DFT results

NbPt2 (Immm), (110) surface
functional: GGA-PBEsol
work function Φ: 4.98 eV

B2Co5P (I4/mcm), (102) surface
functional: r²SCAN
work function Φ: 4.82 eV

O7Sc5 (C2/m), (311) surface
functional: r²SCAN
work function Φ: 1.37 eV

Ir5MgSc6 (Immm), (100) surface
functional: r²SCAN
work function Φ: 3.94 eV

NbW4 (C2/m), (40-1) surface
functional: r²SCAN
work function Φ: 4.70 eV

ReTiW (Cmcm), (131) surface
functional: r²SCAN
work function Φ: 4.77 eV

C6Hf5Nb (C2/m), (10-1) surface
functional: r²SCAN
work function Φ: 3.76 eV

CuSb3 (R-3m), (10-14) surface
functional: r²SCAN+rVV10
work function Φ: 4.32 eV